{"compound": "BiSb3Se2Te2S2", "system": "2D sheet", "method": "PET-OMAD-S (machine-learned potential)", "energy of mixing from BiSb3Se2Te4 and BiSb3Se2S4 as such sheets [meV/atom]": -2.250}
{"compound": "BiSb3Se2Te3S", "system": "sheet", "method": "PET-OMAD-S (machine-learned potential)", "energy of mixing from BiSb3Se2Te4 and BiSb3Se2S4 as such sheets [meV/atom]": 7.957}